1. trigonal LaIrSbO6 (space group P312, trigonal), -4.5% biaxial strain in the (0001) plane, other dimensions held: DFT-LDA calculated band gap 0.0 eV
2. trigonal Mg2SiS4 (space group P-3m1, trigonal), +1% uniaxial strain along [11-20]: HSE06 hybrid DFT volume per atom 20 Å³/atom
3. anatase-type ZrO2: HSE06@PBE calculated band gap 5.9 eV [experimental value: ZrO2 (phase not stated): band gap = 5.8 eV]
4. trigonal LaGaN2 (space group P3_121, trigonal): OFR2 me* 0.83 m0
5. rhombohedral Nb2Ru3Sn2 (space group R3m, rhombohedral), +1.5% shear strain between [1-100] and [11-20]: HSE06 hybrid DFT average nearest-neighbor distance 2.650 Å, shortest Nb nearest-neighbour distance 2.642 Å, longest center-to-vertex distance in the Nb coordination polyhedron 3.079 Å
6. InMnGe (space group P4/nmm): PET-OMat-S (machine-learned potential) lowest optical-branch frequency at the BZ center (negative for an imaginary mode) 72.14 cm-1
7. WSSe (space group P-6m2), +1% biaxial strain in the (0001) plane: DFT-LDA me* 0.41 m0
8. CaIrO3-type Ga2O3: DFT (PBEsol) (remark: without LO-TO splitting) maximum zone-center phonon frequency (no LO-TO splitting) 630 cm-1 [experimental value: Ga2O3 (β, C2/m): highest zone-centre phonon = 763 cm⁻¹ (298 K, Ag(10), highest Raman-active mode)]
9. monoclinic CuIrI6 (space group C2/m, monoclinic): rev-vdW-DF2 volume per atom 32 Å³/atom
10. monoclinic SnGeSe2 (space group C2, monoclinic): PET-OMAD-S (machine-learned potential) E − E(C2/m ordering) -1.534 meV per atom
11. Ru4IrPdGe2 (space group P-4m2): HSE03 electronic density of states near the Fermi level (within about 0.2 eV) 0.428 states/eV per atom
12. hexagonal Ge3SiC4 (space group P-6m2, hexagonal), +1% uniaxial strain along [11-20]: r2SCAN+rVV10 mean strain normal to the load axis -0.211 %
13. tetragonal LaCuOS (space group P4/nmm, tetragonal), on the lattice of LaCuOSe: HSE06 hybrid DFT calculated minimum direct band gap 2.725 eV, hole eff. mass (directional harmonic avg.) 0.854 m0 [experimental value: unstrained LaCuOS (ZrCuSiAs type, P4/nmm): band gap = 3.1 eV (direct)]
14. rhombohedral ScTi2NiO6 (space group R3, rhombohedral): SevenNet-0 (machine-learned potential) Hill shear modulus 57.11 GPa, VRH Young's modulus 153.3 GPa, C11 253.5 GPa, C12 138.6 GPa, C13 118.9 GPa, C33 208.0 GPa
15. cubic MgIn2Se4 (space group Fd-3m, cubic): HSE03 calculated minimum direct band gap 1.720 eV
16. tetragonal P2O2Se (space group I4/mmm, tetragonal): DFT (PBEsol) lowest optical-branch frequency at the BZ center (negative for an imaginary mode) -396.3 cm-1
17. monoclinic MoSe2 (space group C2/m, monoclinic), +1.5% biaxial strain in the (100) plane: vdW-DF2 volume per atom 24 Å³/atom
18. tetragonal Au2AsPO8 (space group P-4, tetragonal): DFT (PBEsol) (remark: doubtful) me* 8.47 m0
19. orthorhombic Nb2FeCo2 (space group Immm, orthorhombic): SevenNet-l3i5 (machine-learned potential) bulk elastic modulus 189 GPa
20. monoclinic Pd8Sn3 (space group C2/m, monoclinic): DFT (PBEsol) heat of formation -0.5 eV per atom
21. cubic Hf3SbN (space group Pm-3m, cubic): r2SCAN meta-GGA heat of formation -0.7 eV per atom
22. monoclinic Li2CoCrO4 (space group C2/m, monoclinic), +1.5% uniaxial strain along [001]: DFT (PBEsol) volume per atom 8 Å³/atom
23. tetragonal Hf2ZrSiSe8 (space group P-42m, tetragonal): GAM 50th-percentile optical transition energy 2.535 eV
24. tetragonal Tl3NbO4 (space group I-42m, tetragonal): DFT (PBEsol) (remark: without LO-TO splitting) maximum zone-center phonon frequency (no LO-TO splitting) 787 cm-1